Q: What does DFT (r2SCAN) give for substitutional cadmium on the zirconium site in ordered Hf$_{0.5}$Zr$_{0.5}$O$_2$ in Cmmm (remark: this charge state isn't settled)?
A: The QTAIM charge of the Cd atom with the defect in the +1 charge state is 1.37 e, the QTAIM charge of the Cd atom with the defect in the -1 charge state is 1.45 e and the QTAIM charge of the Cd atom with the defect in the -2 charge state is 1.37 e.